Simulation summary

Formula & Theory & Remark & Reaction enthalpy ΔH$_{r}$ at T = 298 K [kJ mol⁻¹] & ΔS of reaction at T = 298 K and p = 1 bar [J/(mol K)] \\
\hline
gas-phase reaction SeMe2 + NH3 → SeMe(NH2) + CH4 & PBE0-D3(BJ) & not checked against measurements & 30.6 & -5 \\